Computed values

## Ce2 Fe2 O5 S2 (space group I4/mmm)
HSE06 results
calculated direct band gap: 1.27 eV

## Mg1 Ni2 O4 (space group P-1)
HSE06 results
calculated direct band gap: 2.09 eV

## Mn3 O6 Re1 (space group P1)
HSE06 results
calculated direct band gap: 1.09 eV

## spinel MgGa2O4 (space group Fd-3m)
GW (G0W0 from r2SCAN) results
calculated direct band gap: 6.00 eV
quasiparticle weight at the valence band maximum: 0.79
QP renormalization factor Z_CBM: 0.85
calculated E_gap with SO coupling: 6.00 eV
calculated E_g^dir (with SOC): 6.00 eV

## Ag2 Li1 O4 Pu1 (space group P2/m)
HSE06 results
calculated direct band gap: 2.54 eV

## C11H18N2O3S2 (space group P-1)
HSE06 results
calculated direct band gap: 4.12 eV
calculated E_gap with SO coupling: 4.12 eV

## LiCuGa2S4 (space group I-4)
HSE06 results
calculated direct band gap: 2.95 eV
calculated E_gap with SO coupling: 2.94 eV

## Ge1 Na2 Se4 Zn1 (space group I-4)
HSE06 results
calculated direct band gap: 2.64 eV
calculated E_gap with SO coupling: 2.60 eV

## Ag1 Cu2 F9 Rb3 (space group P-3m1)
HSE06 results
calculated direct band gap: 0.56 eV

## C8H7BrO (space group Cc)
HSE06 results
calculated direct band gap: 4.29 eV
calculated E_gap with SO coupling: 4.29 eV

## C3H10ClN3S (space group P-1)
HSE06 results
calculated direct band gap: 5.95 eV
calculated E_gap with SO coupling: 5.87 eV

## ordered MgSe0.8S0.2 (space group Immm)
HSE06 results
calculated direct band gap: 2.69 eV
calculated E_gap with SO coupling: 2.64 eV

## maghrebite (MgAl2(AsO4)2(OH)2·8H2O)
GW (G0W0 from r2SCAN) results
calculated direct band gap: 8.04 eV
quasiparticle weight at the valence band maximum: 0.80
QP renormalization factor Z_CBM: 0.86
calculated E_gap with SO coupling: 7.96 eV
calculated E_g^dir (with SOC): 8.04 eV

## C12H16CuN4O4 (space group P21/c)
r2SCAN+rVV10 results
calculated direct band gap: 1.42 eV

## La3 O9 Re2 (space group P-1)
HSE06 results
calculated direct band gap: 1.31 eV
calculated E_gap with SO coupling: 1.22 eV
calculated E_g^dir (with SOC): 1.31 eV

## TlCaI3 (space group Cmcm)
r2SCAN+rVV10 results
calculated direct band gap: 3.77 eV
calculated E_gap with SO coupling: 3.23 eV

## Cd3 Cl8 Cu2 (space group C2/m)
HSE06 results
calculated direct band gap: 3.25 eV
calculated E_gap with SO coupling: 3.18 eV

## Ce1 Cl2 S2 (space group C2/m)
HSE06 results
calculated direct band gap: 1.63 eV
calculated E_gap with SO coupling: 1.50 eV

## Na3 Pb2 S6 U1 (space group C2/m)
HSE06 results
calculated direct band gap: 2.24 eV

## Nb2Ir2GeSi (space group Pm)
HSE06 results
calculated direct band gap: 1.59 eV
calculated E_gap with SO coupling: 1.17 eV
calculated E_g^dir (with SOC): 1.55 eV

## Al6 O16 Sr4 W1 (space group I-43m)
HSE06 results
calculated direct band gap: 5.22 eV
calculated E_gap with SO coupling: 5.22 eV
calculated E_g^dir (with SOC): 5.22 eV

## Br9 Os2 Rb3 (space group P63/mmc)
HSE06 results
calculated direct band gap: 1.76 eV
calculated E_gap with SO coupling: 1.45 eV
calculated E_g^dir (with SOC): 1.57 eV

## KNaC2 (space group Pnma)
r²SCAN results
calculated direct band gap: 4.58 eV

## K5HCl4 (space group Immm)
HSE06 results
calculated direct band gap: 5.29 eV
calculated E_gap with SO coupling: 4.82 eV

## C26H18Cl2N2Pd (space group P-1)
HSE06 results
calculated direct band gap: 2.57 eV
calculated E_gap with SO coupling: 2.49 eV

## C24H18CuN8O2 (space group P-1)
HSE06 results
calculated direct band gap: 2.70 eV

## ReP2O7 (space group P-1)
HSE06 results
calculated direct band gap: 3.41 eV

## As1 Li1 Na2 (space group P63/mmc)
HSE06 results
calculated direct band gap: 1.14 eV
calculated E_gap with SO coupling: 1.07 eV

## Ag1 In3 P2 Te2 (space group P-4m2)
HSE06 results
calculated direct band gap: 0.73 eV
calculated E_gap with SO coupling: 0.57 eV
calculated E_g^dir (with SOC): 0.57 eV

## Cr1 In1 S3 (space group Cmc21)
HSE06 results
calculated direct band gap: 2.28 eV

## ordered Hg0.5Cd0.5Te (space group Pbcn)
HSE06 results
calculated direct band gap: 1.50 eV
calculated E_gap with SO coupling: 1.24 eV
calculated E_g^dir (with SOC): 1.24 eV

## (NO)(BrF4) (space group I4cm)
HSE06 results
calculated direct band gap: 3.33 eV
calculated E_gap with SO coupling: 3.34 eV